{"formula": "OH-terminated anatase TiO₂(001) with 4.7 terminal OH groups per nm²", "case": "reaction OH* + H2O2 → OOH* + H2O (surface group's replacement), 1.28 nm² surface cell", "xc": "transition-state theory on RPBE//r2SCAN+rVV10", "remark": "not checked against measurements; a higher saddle may lie on the way", "log rate (base 10, s⁻¹ per free site) with the gas at 1 Torr as the initial state, at 100 °C": -9.6, "log rate (base 10, s⁻¹ per free site) with the gas at 1 Torr as the initial state, at 200 °C": -7.4, "log rate (base 10, s⁻¹ per free site) with the gas at 1 Torr as the initial state, at 300 °C": -5.9, "log rate (base 10, s⁻¹ per free site) with the gas at 1 Torr as the initial state, at 400 °C": -4.9, "log10[k(100 °C)/s⁻¹], starting from the adsorbed state": -0.8, "log10[k(200 °C)/s⁻¹], starting from the adsorbed state": 2.1}
{"formula": "BN (boron nitride)", "sg": "P6₃mc", "case": "wurtzite-type, sheared along [21̄1̄0] on (0001) with the remaining stresses relaxed to zero", "xc": "GGA-PBEsol", "remark": "the same calculation in r2SCAN missed its lab check", "theoretical shear strength at the first true-stress peak [GPa]": 72.7}